HSE12 run on Mg₂AgAl (P6₃/mmc) finished: theoretical VBM–CBM gap = 0.00 eV
DFT (PBEsol) run on α-Fe, under uniaxial strain of -2.4% in the [111] direction finished: theoretical VBM–CBM gap = 0.00 eV; vs observed: unstrained Fe (Im-3m): band gap 0 eV (a metal, no gap)
rMGGAC run on Sn₄SO₇ (R3) (remark: doubtful: the run may have ended in a false, metastable or unconverged electronic or spin state) finished: theoretical VBM–CBM gap = 1.45 eV
HSE06 hybrid DFT run on Ca₂CdPBi (Cmc2₁), under uniaxial strain of -2.25% in the [100] direction, other dimensions fixed finished: theoretical VBM–CBM gap = 0.71 eV
DFT (PBEsol) run on Rb2NaCoH6 (P-3m1), +1.2% shear strain between [0001] and [1-100] finished: theoretical VBM–CBM gap = 1.86 eV
DFT (PBEsol) run on UNi2P2 (I4/mmm), +0.75% uniaxial strain along [110] finished: theoretical VBM–CBM gap = 0.00 eV
DFT (PBEsol) run on Ga₅N₂AsSb₂ (I-4m2) finished: theoretical VBM–CBM gap = 0.00 eV
r2SCAN meta-GGA run on Ti4Mo3 (Cm), at 15 GPa finished: theoretical VBM–CBM gap = 0.00 eV
rev-vdW-DF2 run on C₁₆H₁₀HgN₄S₄ (C2), at a pressure of 3 GPa finished: theoretical VBM–CBM gap = 2.19 eV
r2SCAN meta-GGA run on CaMnSb₂ (P4/nmm), biaxially strained by +3% in the (001) plane, cell otherwise fixed finished: theoretical VBM–CBM gap = 0.00 eV
GW (G0W0 from HSE06) run on NaScS₂ (R-3m), under uniaxial strain of -3% in the [11-20] direction finished: theoretical VBM–CBM gap = 3.34 eV
r2SCAN50 run on KBa₂O₆Cl (R-3m) finished: theoretical VBM–CBM gap = 7.60 eV
r2SCAN+SOC run on MoPt₂ (Immm), under biaxial strain of +1% in the (010) plane finished: theoretical VBM–CBM gap = 0.00 eV
optB86b-vdW run on CBrN (I4mm), at 4 GPa finished: theoretical VBM–CBM gap = 3.68 eV
WC run on ordered CdS₀.₅Se₀.₅ (R-3m) finished: theoretical VBM–CBM gap = 0.00 eV
DD-r2SCANH run on CsBH2F2 (P1) finished: theoretical VBM–CBM gap = 9.78 eV